Calculated properties

* amorphous In2O3, Ca on In's site, mean over sites: DFT-HSE06 (remark: this method failed its lab check; a learned potential made the glass) transition level above valence band (0/-1) 0.92 eV, transition level below conduction band (0/-1) 1.20 eV
* amorphous B57N38H5 at 3.420 g/cm³: r2SCAN+rVV10 (remark: a learned potential made the glass; the glass is under strong stress) mean Born charge (B) 1.42 e, mean Born charge (H) -0.07 e, mean Born charge (N) -2.13 e
* C-H glass (48 at.% H, balance C, mass density 1.693 g cm⁻³): r2SCAN+rVV10 (remark: a learned potential made the glass; this method failed its lab check; its conductivities tend to be low) Allen-Feldman thermal conductivity (100 K) 0.349 W/(m K), Allen-Feldman thermal conductivity (150 K) 0.522 W/(m K), Allen-Feldman thermal conductivity (200 K) 0.661 W/(m K), Allen-Feldman thermal conductivity (250 K) 0.774 W/(m K), Allen-Feldman thermal conductivity (400 K) 1.00 W/(m K), Allen-Feldman thermal conductivity (500 K) 1.10 W/(m K)
* Al$_{0.88}$Hf$_{0.12}$O$_{1.56}$ glass: r2SCAN+rVV10 (remark: a learned potential made the glass) electronic dielectric constant 3.02, static dielectric constant 9.91
* Ge$_{0.29}$Sb$_{0.18}$Se$_{0.53}$ glass: r2SCAN+rVV10 (remark: a learned potential made the glass) harmonic heat capacity (100 K) 0.212 J/(g K), harmonic heat capacity (150 K) 0.249 J/(g K), harmonic heat capacity (200 K) 0.267 J/(g K), harmonic heat capacity (250 K) 0.276 J/(g K), harmonic heat capacity (300 K) 0.281 J/(g K), harmonic heat capacity (400 K) 0.287 J/(g K)
* amorphous Ga30S70: r2SCAN+rVV10 (remark: a learned potential made the glass) density 2.93 g/cm³
* Hf$_{0.83}$Ta$_{0.17}$O$_{2.085}$ glass: r2SCAN+rVV10 (remark: a learned potential made the glass) density 9.177 g/cm³, Young's modulus 139.065 GPa, mean coordination of the cations 6.296, mean bond length 2.083 Å, formation energy -3.585 eV/atom
* Ga–O glass (40 at.% Ga and 60 at.% O), missing gallium atom (v$_{Ga}$): DFT-HSE06 (remark: this method failed its lab check; a learned potential made the glass) standard deviation over sites of the transition level above valence band (-1/-2) 0.15 eV, standard deviation over sites of the transition level above valence band (-2/-3) 0.41 eV, standard deviation over sites of the transition level above valence band (-1/-3) 0.27 eV
* amorphous Si54La40B6 oxide: r2SCAN+rVV10 (remark: a learned potential made the glass) electronic dielectric constant 3.06, static dielectric constant 12.2
* SiAlHfO$_x$N$_y$ glass (Si:Al:Hf = 40:31:29, O:N = 90:10): r2SCAN+rVV10 (remark: a learned potential made the glass) harmonic heat capacity (500 K) 0.574 J/(g K), harmonic heat capacity (600 K) 0.605 J/(g K)
* amorphous In40Zn29Ga16Mg15 oxide: DFT-r2SCAN (remark: a learned potential made the glass) static dielectric constant 14.591
* amorphous Ge30Sb13As12Te45: r2SCAN+rVV10 (remark: a learned potential made the glass; this method failed its lab check; its conductivities tend to be low) Allen-Feldman thermal conductivity (100 K) 0.142 W/(m K), Allen-Feldman thermal conductivity (150 K) 0.148 W/(m K), Allen-Feldman thermal conductivity (200 K) 0.151 W/(m K), Allen-Feldman thermal conductivity (250 K) 0.152 W/(m K), Allen-Feldman thermal conductivity (400 K) 0.153 W/(m K), Allen-Feldman thermal conductivity (500 K) 0.154 W/(m K)